Within RPBE on r²SCAN+rVV10 geometries, a short-circuited TiN(111)/Hf0.5Zr0.5O2(001)/TiN(111) capacitor with a polar Pca2_1 film and Ti-terminated electrodes (ordered-alloy film of 8 cation layers, rocksalt TiN strained to the film lattice, monodomain with sharp interfaces, P relative to cubic fluorite, 1/6 O added per outermost cation at the top interface, P directed away from the top electrode) (remark: not checked against measurements; the film became distorted at an interface; the reference film became distorted at an interface; includes any change in the interface's reconstruction) is found to have an energy change from the stoichiometric interface (relative to O2 at 0 K, uncorrected) of -4.63 eV per O added.
Within PBEsol with a finer k-mesh on r²SCAN+rVV10 geometries, a shorted capacitor of polar (Pca21) Hf0.5Zr0.5O2 (111) between Ru(0001) electrodes (6 cation planes thick, ordered alloy, hcp Ru strained to fit the film, abrupt single-domain model, polarization counted from cubic fluorite, with 1/2 O added for each outermost cation at its top interface, polarized away from the top interface) (remark: not checked against measurements; includes any change in the interface's reconstruction) is found to have an energy change from the stoichiometric interface (relative to O2 at 0 K, uncorrected) of -2.32 eV per O added.
Within RPBE on r²SCAN+rVV10 geometries, a ferroelectric o-phase (Pca21) Hf0.5Zr0.5O2 (001) layer between two grounded Mo (110) contacts (8 cation layers thick, ordered alloy, bcc Mo strained to match the film, abrupt interfaces, single domain, polarization relative to cubic fluorite, 1/6 extra O per outermost cation at the top interface, P pointing away from that interface) (remark: not checked against measurements; includes any change in the interface's reconstruction) is found to have an energy change from the stoichiometric interface (relative to O2 at 0 K, uncorrected) of -3.41 eV per O added.
Within PBEsol on r²SCAN+rVV10 geometries, a ferroelectric o-phase (Pca21) Hf0.5Zr0.5O2 (001) layer between two grounded W (110) contacts (8-cation-layer monodomain film, cation-ordered, sharp interfaces, bcc W electrodes strained to the film lattice, 1/6 excess O per terminal cation at the top interface, P referenced to cubic fluorite and directed toward the top electrode) (remark: not checked against measurements; includes any change in the interface's reconstruction) is found to have an energy change from the stoichiometric interface (relative to O2 at 0 K, uncorrected) of -4.16 eV per O added.
the Al(111)/w-Al0.67Sc0.33N(0001)/Al(111) capacitor in short circuit (8 cation planes thick, ordered alloy with zigzag chains of the rarer cation, fcc Al strained to fit the film, abrupt single-domain model, with 1/3 O added for each outermost cation at its top interface, polarized toward the top interface) was studied in RPBE on r²SCAN+rVV10 geometries (remark: not checked against measurements; an electrode reconstructed; an electrode reconstructed in the reference capacitor; includes any change in the interface's reconstruction), where its energy change from the stoichiometric interface (relative to O2 at 0 K, uncorrected) equals -3.94 eV per O added.